Computed values

Q: What does DFT (LDA) give for the (010) surface of Y2Au (space group Pnma) (14.7 Å film)?
A: The calculated band gap is 0.00 eV.

Task: estimate the rVV10 result for a two-dimensional (2D) nanosheet of orthorhombic Si2Te (space group Cmcm) (N = 2 layers).
Answer: calculated band gap 0.00 eV